Calculated properties

According to the study of a defect (r2SCAN, against HSE06's band edges), Cd vacancy in chalcopyrite CdSiAs2 [I-42d] has a defect's formation energy in mid-gap, under the growth that favours it of 1.14 eV.